DFT-PBEsol gives Ti6In2O (Fm-3m, No. 225) a B_0 of 139 GPa.